Simulation summary

PBEsol predicts that ZnCuAl₄O₈ [F4̄3m, #216] (under 8 GPa pressure) has a calculated VBM–CBM gap of 0.0 eV.
HSE06 gives ordered In₀.₄Al₀.₂Ga₀.₄P₀.₈As₀.₂ [Cm, #8] (-1.2% axial strain in the [100] direction) a calculated VBM–CBM gap of 2.0 eV.